Computed values

formula	space group	case	functional	remark	result
tetragonal Fe25 Ir2	I4/mmm, no. 139	intermediate pair	HSE06	-	density of states within about 0.4 eV of the Fermi energy 0.851 states/eV per atom
orthorhombic perovskite SrZrO3	Pnma, no. 62	hafnium dopant on a strontium site, substitution level 1/8	PET-OMat-S (machine-learned potential)	-	substitutional energy 3.23 eV
orthorhombic C4 Nb1 Zr3	Cmmm, no. 65	neutral vacancy on the zirconium sublattice (site 1 of 2), 32 atoms/cell	r2SCAN+SOC	-	density of states within about 0.4 eV of the Fermi energy 0.218 states/eV per atom
monoclinic La1 S3 Y1 (001) surface	P21/m, no. 11	15.6-Å-thick slab	HISS	-	VBM depth below vacuum 6.76 eV
orthorhombic Ag5 Al6 Au3	Amm2, no. 38	-	PBEsol	doubtful: the cell and its end members may not have kept one structure	Au4Al3–Ag4Al3 mixing energy (I4/mmm endmembers as reference) -5.197 meV/atom
monoclinic Au1 Ba1 Bi2 Pt1	P21/m, no. 11	-	PBEsol	-	bulk elastic modulus 73 GPa
PbCO2Cl	C2/m	(110) surface, 12.4 Å film	LDA	-	VBM depth below vacuum 6.85 eV
Pd5 Sn1	-	film, in (110) orientation,, approx. thickness: 9 Å, orientation: {111} (parent cubic basis), substitution: Cu for outermost Pd	PBEsol	-	density of states within about 0.2 eV of the Fermi energy 0.413 states/eV per atom
rhombohedral La1 Se5 Y4	R-3m, no. 166	neutral vacancy on the yttrium sublattice (site 1 of 2), 30-atom supercell, referenced to the pure elements	MACE-MPA-0 (machine-learned potential)	-	energy of formation 0.54 eV
monoclinic Bi1 S4 Sb1 Sc2	C2, no. 5	-	PET-OMAD-S (machine-learned potential)	-	bulk elastic modulus 63 GPa
Ba4LaO5	I4	-	HSEsol	-	theoretical band-gap energy 0.00 eV
tetragonal Au4 Cu1	I4/mmm, no. 139	-	PBEsol	-	bulk elastic modulus 174 GPa